compound  symmetry  system  experimental value  functional  remark  result
Ge₄LiTiZr₄  P4/m, No. 83  -  -  PBEsol  -  elastic constant C33 210.1 GPa; elastic constant C44 115.0 GPa; Poisson's ratio (Hill average) 0.219; longitudinal speed of sound in a polycrystal 5.983 km/s; transverse speed of sound in a polycrystal 3.587 km/s; elastic Debye temperature 451.2 K
SiW  P2₁3, No. 198  keeping the CrSi lattice  -  AM05  -  calculated band gap 0.00 eV
Al₃NbRu₄  Cmmm, No. 65  (100)-plane biaxial strain: -1.6%  -  HISS  -  volume 13.3 Å³/atom
VCu3  P63/mmc  -  -  PBEsol  -  volume 12.1 Å³/atom
Nb₂PtS₆  C2/m, No. 12  under biaxial strain of +2.4% in the (001) plane, other dimensions fixed  -  rev-vdW-DF2  -  density of states within about 0.2 eV of the Fermi level 0.145 states/eV per atom; energy relative to the unstrained cell 7.439 meV/atom; mean in-plane stress, positive in tension 2.679 GPa
FGeSr  R3̄m, No. 166  -  -  LDA  -  hole mass (harmonic mean over directions) 0.760 m_e; shear modulus (Hill average) 40.28 GPa; Young's modulus (Hill average) 101.1 GPa; Poisson's ratio (Hill average) 0.255; longitudinal speed of sound in a polycrystal 4.940 km/s
TaNiGe  P-62m  -  -  LDA  -  energy of formation -0.43 eV/atom
Hg₄Mg₃Se₂Te₅  R3m, No. 160  +1.6% uniaxial deformation along [0001], cell otherwise fixed  -  BEEF-vdW  -  calculated band gap 0.00 eV
CNb  P6̄m2, No. 187  -  CNb (Fm-3m): bulk modulus 307 GPa (initial value from lattice parameter compression, shock-based marker pressure scale, high-pressure X-ray diffraction)  MACE-MPA-0 (machine-learned potential)  -  bulk modulus 338 GPa
PtS₈SnTi₂  P3m1, No. 156  -  -  rev-vdW-DF2  doubtful: the gap is so narrow that the bands may be crossed or inverted  calculated smallest direct gap 0.311 eV
Ca2Ti2SnO8  C2/m  +1.5% uniaxial strain along [001]  -  PBEsol  -  volume 12.8 Å³/atom
V2MoO6  P-31m  on the lattice of Ta2MoO6  -  HSE06  -  net moment 0.44 μB/atom
Nb2GaC MAX phase  P63/mmc  +1% uniaxial strain along [0001]  -  HISS+SOC  -  density of states within about 0.2 eV of the Fermi level 0.324 states/eV per atom; energy relative to the unstrained cell 0.975 meV/atom; uniaxial stress, positive in tension 2.446 GPa
hcp Ni  -  (101̄0)-plane biaxial strain: -1%  unstrained Ni (Fm-3m): band gap 0 eV (a metal, no gap)  PBEsol  -  calculated band gap 0.00 eV
LiRhS₂  R3̄m, No. 166  -  -  PET-OMat-S (machine-learned potential)  -  bulk modulus 71 GPa
Na2ZnGeTe4  I-4  -  -  PBEsol  doubtful: it relaxed to a cell whose proportions differ from the given one's by over 8%  hole mass (harmonic mean over directions) 0.367 m_e
ordered Mg₀.₁₂₅Hg₀.₈₇₅Te  I4̄2m, No. 121  -  -  r2SCAN  -  density 7.192 g/cm³; mean distance to the nearest neighbour 2.831 Å; lattice constant a 6.565 Å; lattice constant c 26.24 Å; mean distance from the Hg site to its 4 nearest neighbours 2.848 Å
SbNbO4  C2/c  -  -  r2SCAN  doubtful: two programs disagree under PBEsol  β of the conventional cell 126.4 °
Zn2GaAl  C2/m  -2.4% biaxial strain in the (001) plane  -  PBEsol  doubtful: the k-mesh, or the interpolation on it, may be too coarse  density of states within about 0.2 eV of the Fermi level 0.285 states/eV per atom; mean Fermi velocity 13.73 10⁵ m/s
MgCdSSe  R3m  +0.75% uniaxial strain along [0001]  -  HSE06  -  volume 25.9 Å³/atom
Mg₃Pb₃SSe₅  P3m1, No. 156  -  -  HSE06  -  density 6.395 g/cm³; mean distance to the nearest neighbour 2.842 Å; lattice constant a 4.064 Å; lattice constant c 20.36 Å; mean distance from the Mg site to its 6 nearest neighbours 2.772 Å
BaFe₂LuO₅  P4/mmm, No. 123  -  -  HSE06  -  net moment 1.00 μB/atom
BrClCu₄P₂  I4̄, No. 82  -  -  MACE-MPA-0 (machine-learned potential)  -  lowest optical phonon at the zone centre (negative if imaginary) 28.00 cm⁻¹
AgNi₂S₄V  P4̄2m, No. 111  -  -  PBEsol  -  volume 19.6 Å³/atom
Pt₈Sn  I4/mmm, No. 139  (110)-plane biaxial strain: -0.8%  -  r2SCAN  -  calculated band gap 0.00 eV
Cd₅OTe₄  I4̄m2, No. 119  -3.6% uniaxial deformation along [001], cell otherwise fixed  -  PBEsol  -  mean electron mass 0.05 m_e
HfK₂Se₄Sn  Imma, No. 74  -  -  rSCAN  -  hole mass (harmonic mean over directions) 0.284 m_e
Al₅Ni₄Ru  P4/mmm, No. 123  +1.5% uniaxial deformation along [001], cell otherwise fixed  -  OFR2  -  density of states within about 0.2 eV of the Fermi level 0.454 states/eV per atom
GeS2  P42/nmc  +3% uniaxial strain along [001]  -  GLLB-SC  -  calculated smallest direct gap 2.695 eV
Al₂Co₆Fe₃In  Immm, No. 71  -2.25% uniaxial deformation along [100], cell otherwise fixed  -  r2SCAN  -  net moment 1.28 μB/atom
MgPd₂Zr  P4/mmm, No. 123  -  -  HSE03  -  lowest optical phonon at the zone centre (negative if imaginary) 88.94 cm⁻¹
Al₃FeRu₄  P4/mmm, No. 123  uniaxial strain ∥ [001]: -0.75%  -  PBEsol  -  volume 12.9 Å³/atom